DFT results

* BaB2GeO6 (R-3): GGA-PBEsol static relative permittivity 10.6
* Pt2Ni3 (I4/mmm), (110) surface plane, 3.8 Å film: r²SCAN DOS near EF (about ±0.2 eV) 1.260 states/eV per atom, spin polarization around the Fermi energy -60.44 %, highest spin magnetic moment among all atomic sites 1.030 Bohr magnetons